Computed values

Compound  Method  Remark  Result
Hf3Ga/amorphous HfO2 stack  r2SCAN meta-GGA  a learned potential made the glass  work function of the parted electrode 3.565 eV; unrelaxed work of separation 3.644 J/m²
largely disordered TlZn/amorphous ZrO2 stack, with 2 O/nm² at the interface  r2SCAN meta-GGA  a learned potential made the glass  work function of the parted electrode 4.679 eV; unrelaxed work of separation 1.961 J/m²
Ti3Co/amorphous ZrO2 stack  r2SCAN meta-GGA  a learned potential made the glass  work function of the parted electrode 3.632 eV; unrelaxed work of separation 4.132 J/m²
V3Ta on amorphous Al2O3  r2SCAN meta-GGA  a learned potential made the glass  work function of the parted electrode 3.860 eV; unrelaxed work of separation 3.288 J/m²
largely disordered Ni3Hf on amorphous HfO2 with 4.5 O/nm² between them  r2SCAN meta-GGA  a learned potential made the glass  work function of the parted electrode 4.447 eV
crystalline Nb3ZrC4/amorphous Al2O3 stack, with 2 O/nm² at the interface  r2SCAN meta-GGA  a learned potential made the glass  work function of the parted electrode 5.417 eV; unrelaxed work of separation 2.992 J/m²
crystalline Ir3Mo/amorphous HfSiO4 stack, with 7 O/nm² at the interface  r2SCAN meta-GGA  a learned potential made the glass  work function of the parted electrode 6.085 eV; unrelaxed work of separation 1.174 J/m²
crystalline Nb3TaN4/amorphous ZrO2 stack, with 4.5 O/nm² at the interface  r2SCAN meta-GGA  a learned potential made the glass  work function of the parted electrode 6.254 eV
crystalline V3NbC4 on amorphous HfO2 with 7 O/nm² between them  r2SCAN meta-GGA  a learned potential made the glass  work function of the parted electrode 5.616 eV
crystalline W3MoN4/amorphous Al2O3 stack, with 7 O/nm² at the interface  r2SCAN meta-GGA  a learned potential made the glass  work function of the parted electrode 5.000 eV
crystalline HfMoC2/amorphous HfO2 stack, with 7 O/nm² at the interface  r2SCAN meta-GGA  a learned potential made the glass  work function of the parted electrode 5.228 eV
Hf3Co/amorphous HfO2 stack  r2SCAN meta-GGA  a learned potential made the glass  work function of the parted electrode 3.529 eV; unrelaxed work of separation 3.796 J/m²
crystalline TaZn/amorphous HfO2 stack, with 7 O/nm² at the interface  r2SCAN meta-GGA  a learned potential made the glass  work function of the parted electrode 5.014 eV; unrelaxed work of separation 3.098 J/m²
crystalline W3Rh on amorphous Al2O3 with 2 O/nm² between them  r2SCAN meta-GGA  a learned potential made the glass  work function of the parted electrode 4.949 eV; unrelaxed work of separation 3.060 J/m²
CoSb on amorphous ZrO2  r2SCAN meta-GGA  a learned potential made the glass  work function of the parted electrode 4.475 eV; unrelaxed work of separation 0.179 J/m²
crystalline Zr3Mo/amorphous HfSiO4 stack, with 2 O/nm² at the interface  r2SCAN meta-GGA  a learned potential made the glass  work function of the parted electrode 3.689 eV; unrelaxed work of separation 2.538 J/m²
crystalline Hf3ZrN4 on amorphous HfSiO4 with 4.5 O/nm² between them  r2SCAN meta-GGA  a learned potential made the glass  work function of the parted electrode 4.754 eV
crystalline Nb3MoN4/amorphous ZrO2 stack, with 4.5 O/nm² at the interface  r2SCAN meta-GGA  a learned potential made the glass  work function of the parted electrode 6.107 eV
WZr on amorphous Al2O3  r2SCAN meta-GGA  a learned potential made the glass  work function of the parted electrode 3.323 eV; unrelaxed work of separation 3.356 J/m²
crystalline PtW/amorphous ZrO2 stack, with 2 O/nm² at the interface  r2SCAN meta-GGA  a learned potential made the glass  work function of the parted electrode 5.500 eV; unrelaxed work of separation 3.047 J/m²
crystalline HfWC2/amorphous Al2O3 stack, with 4.5 O/nm² at the interface  r2SCAN meta-GGA  a learned potential made the glass  work function of the parted electrode 4.903 eV
crystalline Pt3Nb/amorphous HfO2 stack, with 7 O/nm² at the interface  r2SCAN meta-GGA  a learned potential made the glass  work function of the parted electrode 5.978 eV; unrelaxed work of separation 3.473 J/m²
crystalline NiRh/amorphous HfO2 stack, with 7 O/nm² at the interface  r2SCAN meta-GGA  a learned potential made the glass  work function of the parted electrode 6.176 eV; unrelaxed work of separation 1.985 J/m²
PtSi3/amorphous HfSiO4 stack  r2SCAN meta-GGA  a learned potential made the glass  work function of the parted electrode 4.660 eV; unrelaxed work of separation 1.199 J/m²
crystalline MgTa/amorphous Al2O3 stack  r2SCAN meta-GGA  a learned potential made the glass  work function of the parted electrode 3.597 eV; unrelaxed work of separation 2.534 J/m²
largely disordered Pb3Be/amorphous ZrO2 stack, with 4.5 O/nm² at the interface  r2SCAN meta-GGA  a learned potential made the glass  work function of the parted electrode 4.754 eV
Be3Co/amorphous HfO2 stack  r2SCAN meta-GGA  a learned potential made the glass  work function of the parted electrode 4.031 eV; unrelaxed work of separation 3.239 J/m²
crystalline TiAlN2 on amorphous Al2O3 with 2 O/nm² between them  r2SCAN meta-GGA  a learned potential made the glass  work function of the parted electrode 4.602 eV; unrelaxed work of separation 3.813 J/m²
crystalline NbTaN2/amorphous Al2O3 stack, with 7 O/nm² at the interface  r2SCAN meta-GGA  a learned potential made the glass  work function of the parted electrode 6.341 eV
crystalline HfN on amorphous HfSiO4 with 2 O/nm² between them  r2SCAN meta-GGA  a learned potential made the glass  work function of the parted electrode 4.663 eV; unrelaxed work of separation 3.539 J/m²
crystalline HfNbN2/amorphous ZrO2 stack, with 2 O/nm² at the interface  r2SCAN meta-GGA  a learned potential made the glass  work function of the parted electrode 4.887 eV; unrelaxed work of separation 4.575 J/m²
OsRu on amorphous HfO2  r2SCAN meta-GGA  a learned potential made the glass  work function of the parted electrode 4.611 eV; unrelaxed work of separation 2.113 J/m²